hexagonal magnesium platinum boride Mg3Pt5B (P-62m, hexagonal); DFT (r2SCAN); shear modulus G: 53 GPa; Young's modulus: 144 GPa
orthorhombic MgCu2SiTe4 (Pmn21, orthorhombic); r2SCAN+rVV10; shear modulus G: 22 GPa; Young's modulus: 58 GPa
orthorhombic Sr-Ca-Cu compound SrCaCu4 (Imm2, orthorhombic); DFT (PBEsol); bulk modulus B0: 60 GPa
Nowotny–Juza CdLiP, (331) slab; r2SCAN+rVV10; surface energy: 0.79 J/m^2